{"formula": "orthorhombic chromium niobate", "sg": "Cmmm", "case": "+0.75% uniaxial strain along [010]", "xc": "PBE", "mean density of states in a window of roughly ±0.2 eV centred on EF [states/eV per atom]": 0.162, "spin polarization near EF [%]": 92.75, "highest spin moment of any atom [μB]": 2.326, "strain energy Es [meV/atom]": 0.625, "uniaxial stress (tension positive) [GPa]": 2.353}
{"formula": "tetragonal Al7Cd", "sg": "P4/mmm", "xc": "PET-OMat-S (machine-learned potential)", "atomic volume [Å³ per atom]": 17.4}
{"formula": "hexagonal Au2Th", "sg": "P6/mmm", "case": "at 6 GPa", "xc": "r2SCAN", "remark": "without LO-TO splitting", "highest optical phonon frequency at Γ [cm⁻¹]": 154}
{"formula": "MnFe2PdNi12", "sg": "R-3m", "xc": "PET-OMat-S (machine-learned potential)", "lowest optical phonon frequency at Γ (imaginary shown as negative) [cm⁻¹]": 93.21}
{"formula": "TaVO5", "sg": "I4mm", "xc": "r2SCAN", "D_calc [g/cc]": 4.352, "average nearest-neighbor distance [Å]": 1.800, "lattice constant a [Å]": 5.102, "c-axis length [Å]": 9.144, "⟨d⟩ from the V site to its 5 NNs [Å]": 1.793}
{"formula": "trigonal TiZrHfN3", "sg": "P3m1", "case": "-2.4% biaxial strain in the (0001) plane", "xc": "PET-MAD-S 1.6 (machine-learned potential)", "atomic volume [Å³ per atom]": 10.8}
{"formula": "A15 vanadium-gallium", "sg": "Pm-3n", "xc": "SevenNet-l3i5 (machine-learned potential)", "atomic volume [Å³ per atom]": 13.7}
{"formula": "rhombohedral cadmium tin nitride", "sg": "R3m", "xc": "r2SCAN+rVV10", "mean density of states in a window of roughly ±0.2 eV centred on EF [states/eV per atom]": 0.144}